Simulation summary

We ran r2SCAN on substitutional bismuth on the lanthanum site in hexagonal La₂O₃ (net spin 0 μB at charge +2 and 1 μB at charge +1) (remark: one charge is never the lowest (negative U); one vibration describes it poorly; from an extrapolated curve; such values missed their lab check) and found that its Huang-Rhys parameter for charge state +2, from the relaxed geometry of charge state +1 is 51.
When substitutional antimony on the yttrium site in C-type Y₂O₃ (on the Y site with 6 O neighbours at a mean 2.28 Å, net spin 0 μB at charge -2 and 1 μB at charge -3) is calculated with HISS (remark: it has rearranged away from the named sites; one charge is never the lowest (negative U); one vibration describes it poorly; such values missed their lab check), the Huang-Rhys parameter for charge state -2, from the relaxed geometry of charge state -3 is 99, the effective phonon energy at charge -2, -2/-3 configuration coordinate is 19 meV and the effective phonon energy at charge -3, -2/-3 configuration coordinate is 18 meV.
When Mg on Ge's site in alpha-quartz GeO2 [P3121] (net spin 4 μB at charge +2 and 3 μB at charge +1, in a metastable form at charge +1) is calculated with r2SCAN (remark: it has rearranged away from the named sites; the same atoms are lower as another defect; the spin is unsure; one charge would lose its carrier to a band; one vibration describes it poorly; from an extrapolated curve; such values missed their lab check), the Huang-Rhys parameter for charge state +2, from the relaxed geometry of charge state +1 is 14.
We ran DD-r²SCAN on a complex of substitutional aluminum on the gallium site and the oxygen vacancy in β-Ga₂O₃ [C2/m, #12] (on the O site with 3 Ga neighbours at a mean 1.91 Å and the Ga site with 6 O neighbours at a mean 2.00 Å, net spin 0 μB at charge +2 and 1 μB at charge +1, in a metastable form at charge +2) (remark: one charge is never the lowest (negative U); the pair isn't bound at some charges; one vibration describes it poorly; from an extrapolated curve; such values missed their lab check) and found that its Huang-Rhys parameter for charge state +1, from the relaxed geometry of charge state +2 is 90.
When N on O's site in anatase TiO2 [I41/amd] (net spin 1 μB at charge +2 and 0 μB at charge +1, in a metastable form at charge +1) is calculated with DD-r²SCAN (remark: one charge is never the lowest (negative U); it has rearranged away from the named sites; a lower electronic state was found; one vibration describes it poorly; such values missed their lab check), the Huang-Rhys parameter for charge state +2, from the relaxed geometry of charge state +1 is 56, the effective phonon energy at charge +2, +2/+1 configuration coordinate is 22 meV, the Huang-Rhys parameter for charge state +1, from the relaxed geometry of charge state +2 is 32 and the effective phonon energy at charge +1, +2/+1 configuration coordinate is 36 meV.
When C on O's site in HfO2 [Pca21] (on the O site with 3 Hf neighbours at a mean 2.10 Å, net spin 0 μB at charge 0 and 1 μB at charge -1, in a metastable form at charge -1) is calculated with r2SCAN (remark: a lower electronic state was found; one vibration describes it poorly; from an extrapolated curve; such values missed their lab check), the Huang-Rhys parameter for charge state -1, from the relaxed geometry of charge state 0 is 93.
We ran DD-r²SCAN on substitutional germanium on the hafnium site in ordered Hf₀.₅Zr₀.₅O₂ [Pc, #7] (net spin 0 μB at charge 0 and 1 μB at charge -1) (remark: one charge is never the lowest (negative U); one vibration describes it poorly; from an extrapolated curve; such values missed their lab check) and found that its Huang-Rhys parameter for charge state -1, from the relaxed geometry of charge state 0 is 63.
We ran HSE06 on substitutional nitrogen on the oxygen site in zircon-type ZrSiO₄ (net spin 0 μB at charge +5 and 1 μB at charge +4, in a metastable form at charge +4) (remark: it has rearranged away from the named sites; the same atoms are lower as another defect; a lower electronic state was found; an unsure charge correction; one vibration describes it poorly; such values missed their lab check) and found that its Huang-Rhys parameter for charge state +5, from the relaxed geometry of charge state +4 is 51, its effective phonon energy at charge +5, +5/+4 configuration coordinate is 68 meV, its Huang-Rhys parameter for charge state +4, from the relaxed geometry of charge state +5 is 6.0, its effective phonon energy at charge +4, +5/+4 configuration coordinate is 61 meV and its luminescence band width at 0 K for capture of an electron by the defect with charge +5 is 0.41 eV.
We ran DD-r²SCAN on a complex of a substitutional arsenic impurity and a substitutional carbon impurity in Ge (net spin 0 μB at charge +1 and 1 μB at charge 0) (remark: a lower electronic state was found; the pair isn't bound at some charges; one vibration describes it poorly; from an extrapolated curve; such values missed their lab check) and found that its Huang-Rhys parameter for charge state 0, from the relaxed geometry of charge state +1 is 31.
We ran DD-r²SCAN on tantalum at an interstitial site in corundum (Al₂O₃) (net spin 1 μB at charge 0 and 2 μB at charge -1, in a metastable form at charge 0) (remark: one charge is never the lowest (negative U); the spin is unsure; one vibration describes it poorly; such values missed their lab check) and found that its Huang-Rhys parameter for charge state 0, from the relaxed geometry of charge state -1 is 48, its effective phonon energy at charge 0, 0/-1 configuration coordinate is 42 meV and its effective phonon energy at charge -1, 0/-1 configuration coordinate is 47 meV.